- interface of β-AlIn₀.₂₅Ga₀.₇₅O₃ with β-(Al₀.₃₇₅Ga₀.₆₂₅)₂O₃, (−201) orientation, at the in-plane lattice constant of β-Ga₂O₃: a dielectric-dependent hybrid with spin–orbit coupling electron barrier from the first layer into the second -0.0738 eV, calculated first layer's gap 5.75 eV, calculated second layer's gap 5.73 eV
- interface of Ge with SiGe (Ge fraction 0.9375), (001) orientation, at the in-plane lattice constant of Si₀.₁₂₅Ge₀.₈₇₅: HSE06 with spin–orbit coupling electron barrier from the first layer into the second 0.00890 eV, hole barrier from the first layer into the second 0.0669 eV, calculated first layer's gap 0.707 eV, calculated second layer's gap 0.783 eV
- interface of GaAs with AlGaAs (Al fraction 0.1875), (001) orientation, at the in-plane lattice constant of GaAs: HSE06 with spin–orbit coupling electron barrier from the first layer into the second 0.119 eV, hole barrier from the first layer into the second 0.111 eV, calculated first layer's gap 1.30 eV, calculated second layer's gap 1.53 eV
- interface of ZnO with Mg₀.₂₅Cd₀.₁₂₅Zn₀.₆₂₅O, (0001) orientation, at the in-plane lattice constant of GaN: HSE06 with spin–orbit coupling electron barrier from the first layer into the second -0.0329 eV, calculated first layer's gap 2.46 eV, calculated second layer's gap 2.66 eV